With ωB97M-V/SMD//B3LYP-D4, we obtain for the aqueous cleavage of the Si-Si bond of Si(OH)3-Si(OH)3 (a cluster model of silicon) by water (3 further explicit waters, in pure water, an alternative to the lowest path found, associative path) (remark: this method missed its lab check) a Gibbs energy of activation at 25 °C taken as the largest increase from the reactants or any preceding minimum of 116.2 kJ mol⁻¹.
With RPBE//r2SCAN+rVV10, we obtain for the reaction SiH3* + H* → SiH4(g) (recombinative desorption) at two neighbouring top atoms (In-SiH3 and In-H) on (0001) surface of InN, hydrogen-terminated away from the reaction site (3/4 ML H, 1.30 nm² supercell) (remark: r2SCAN+rVV10 missed its lab check on barriers; its electronic state is in doubt) an activation energy of 1.21 eV and a reverse activation energy from the adsorbed products of 0.58 eV.
With PBEsol on HSE06 geometries, we obtain for Be on Al's site next to Li on Al's site in wurtzite AlN (space group P63mc) (charge -1, spin 1, about C1 symmetry, nucleus: Li with 4 N at 1.91 to 2.30 Å, part of the defect, 2.18 Å from the atom with the most spin) an isotropic HFCC of ⁷Li of -2.71 MHz, a ⁷Li dipolar hyperfine coupling T (A∥ = a<sub>iso</sub> + 2T) of -1.10 MHz, an e²qQ/h for ⁷Li of 0.30 MHz and an atomic spin population (Voronoi partitioning) of 0.065 electrons.
With r2SCAN+rVV10, we obtain for the reaction O-H* + TiF4 → O-TiF3* + HF (first ligand exchange) on OH-terminated anatase TiO<sub>2</sub>(001) with 4.7 terminal OH groups per nm² (periodic surface cell, 1.28 nm²) a r(Ti-O), bond formed, in the product geometry of 1.87 Å.
Calculations on the C<sub>O</sub>–S<sub>O</sub> pair in quartz (SiO<sub>2</sub>) (space group P3<sub>2</sub>21) (charge +1, spin 1/2, about C1 symmetry, nucleus: Si with 3 O at 1.61 Å and 1 C at 1.86 Å, 1.86 Å from the atom with the most spin) with PBEsol on HSE06 geometries (remark: the isotropic part lacks core polarization) yield an isotropic hyperfine interaction with the ²⁹Si nucleus of 32.7 MHz and an anisotropic part b of the silicon-29 hyperfine interaction (where A∥ = a + 2b) of 0.72 MHz.
With LAK on r2SCAN geometries, we obtain for an O atom (bonded to 2 In, 1 Ga and 1 Zn; 3.44 Å from the defect) at interstitial H (charge -1; as H on metal; nearest metals In at 1.8 Å, Ga at 1.9 Å, Ga at 2.3 Å, In at 2.6 Å and Ga at 3.7 Å) in a-In–Ga–Zn–O with cation ratio In:Ga:Zn = 3:2:1 (remark: such values missed their lab check; a learned potential made the glass; usually not the lowest form at this charge; includes a lasting rearrangement of the glass; the sign means little, as η is near 1) a C_Q(¹⁷O) of -3.20 MHz.
With RPBE ΔSCF on r2SCAN+rVV10 geometries, we obtain for a Cl atom (bonded to Al of the surface) of reacted SiHCl3 (split into Cl2HSi (on Al) and Cl (on Al)) on bare Al(111) surface (adsorbed at a surface density of 0.91 × 10¹⁴ per cm²) (remark: its lab check passed, but had no case like this; other products may be lower) a BE(Cl 2p3/2) relative to the Fermi edge with single-line experimental calibration of 198.18 eV.
Calculations on N_O near the a-HfO<sub>2</sub>/a-InGa<sub>3</sub>Zn<sub>2</sub>O<sub>8</sub> interface (d = 2.3 Å from interface 1 into a-InGa<sub>3</sub>Zn<sub>2</sub>O<sub>8</sub>, first shell 2 Ga / 1 In) with HISS (remark: one site in one model; includes a wider rearrangement of the stack; not converged with the cell's size; the same calculation in HSE06 missed its lab check) yield an E(+1/0) − E<sub>V</sub>, with E<sub>V</sub> of amorphous InGa<sub>3</sub>Zn<sub>2</sub>O<sub>8</sub> of 2.67 eV.
Calculations on a Ga atom (bonded to 5 O; to 4 O without the defect; 3.47 Å from the defect) at an O vacancy holding two H (charge +2; as one H on metal and a hydroxyl; the missing O was bonded to 1 Ga and 3 Zn; nearest metals Ga at 1.8 Å, Zn at 1.9 Å, Zn at 2.5 Å, Ga at 3.2 Å and Zn at 3.2 Å) in amorphous GaZnO_x (Ga/Zn = 1/5) with r2SCAN (remark: not checked against measurements; a learned potential made the glass; without the cell's charged background, about 0.2 eV higher per unit of positive charge; with the core hole its sign may differ) yield a Ga 1s binding energy shift without final-state effects, relative to the Ga average in the defect-free film of 0.24 eV and an initial-state gallium 1s core-electron binding energy minus that of the same atom without the defect of 0.15 eV.
With PBEsol, we obtain for Al diffusion along the Ir(111)/Ti-terminated TiN(111) coincidence interface (commensurate 16:13 interface supercell, rotated 13.9°, TiN strained 0.8%/0.8%) (remark: the same calculation in r2SCAN missed its lab check; an idealized interface; metastable, as the host can rebuild around the defect) an E<sub>a</sub> along [-101], with any defect formation energy included of 4.14 eV, an E<sub>a</sub> along [1-21], with any defect formation energy included of 4.14 eV, an activation energy difference relative to bulk diffusion, along the easiest direction of -0.31 eV and a lowest grain-boundary diffusion activation energy relative to bulk, including the segregation energy of -0.36 eV.
Calculations on the gas-phase ligand exchange ScCp2Cl + Si2H6 → ScHCp2 + SiH3SiH2Cl with ωB97X-D3(BJ) yield a S(products) − S(reactants) at 298 K and 1 bar of 13.4 J/(mol K) and a ZPE correction to ΔH<sub>rxn</sub> of -4.7 kJ mol⁻¹.
With PBE0-D3(BJ)//ωB97X-D3(BJ), we obtain for the gas-phase protolysis Nb(NH2)F4 + NH3 → Nb(NH2)2F3 + HF (remark: the same calculation in ωB97M-V missed its lab check on transition metals' reaction enthalpies) an enthalpy change of the reaction at 298 K of 73.2 kJ mol⁻¹.
Calculations on an O atom (bonded to 2 Ga and 1 Zn; 3.82 Å from the defect) at interstitial H (charge -1; as a hydroxyl; nearest metals Ga at 2.5 Å, Zn at 2.5 Å, Zn at 2.6 Å, Ga at 2.7 Å and In at 2.9 Å) in a-In–Ga–Zn–O with cation ratio In:Ga:Zn = 1:3:2 with HSE06 on r2SCAN geometries (remark: such values missed their lab check; a learned potential made the glass; metals trap two of the electrons, and in HSE06 such forms are almost never as stable as charge +1; includes a lasting rearrangement of the glass; the sign means little, as η is near 1) yield a C_Q(¹⁷O) of 5.71 MHz.
With HSE06, we obtain for a Si atom (bonded to 1 H at 1.50 Å and 4 O at 1.68 to 1.76 Å; bonded to the added H; 3.3 Å into the amorphous SiO2 from the interface) at interstitial H (charge -1; 4.5 Å into the amorphous SiO2 from the interface) in a stack of SiO2 on Si0.75Ge0.25(001) strained to Si (remark: one small model of the interface; the alloy is an ordered stand-in) a net charge on Si from ground-state IAO population analysis of 1.53 e.
With LAK on r2SCAN geometries, we obtain for a Ga atom (with a share of the trapped electrons; neighbours O at 1.84, 1.96 and 1.97 Å; nearest metal Zn at 2.44 Å; 1.64 Å from the defect) at an O vacancy holding one H (charge -1; as H on metal; the missing O was bonded to 2 Ga and 2 Zn; nearest metals Ga at 1.6 Å, Zn at 1.7 Å, Zn at 2.0 Å, Ga at 2.5 Å and Zn at 3.4 Å) in non-crystalline InGaZnO<sub>4</sub> formed by cooling at 3 kelvin per picosecond (remark: such values missed their lab check; a learned potential made the glass; it may ionize in a larger cell; metals trap two of the electrons, and in HSE06 such forms are almost never as stable as charge +1; the sign means little, as η is near 1) a ⁷¹Ga quadrupolar coupling constant C_Q of 20.9 MHz and a quadrupolar asymmetry parameter η<sub>Q</sub> of 0.92.
Calculations on a suspended (112)-oriented film, 2.28 nm in thickness, of Al<sub>3</sub>Ti (space group I4/mmm) (D0_22, 10 atomic layers thick, T = 300 K, transport along [11-1]) with r2SCAN (remark: not checked against measurements; magnetic here, unlike the bulk, perhaps spuriously; functionals differ widely on its moments) yield a G<sub>ball</sub>/W (ΔE<sub>F</sub> = -0.2 eV) of 12.1 G₀/nm, a G<sub>ball</sub>/W (ΔE<sub>F</sub> = -0.1 eV) of 11.1 G₀/nm, a G<sub>ball</sub>/W (ΔE<sub>F</sub> = +0.1 eV) of 9.77 G₀/nm and a G<sub>ball</sub>/W (ΔE<sub>F</sub> = +0.2 eV) of 9.39 G₀/nm.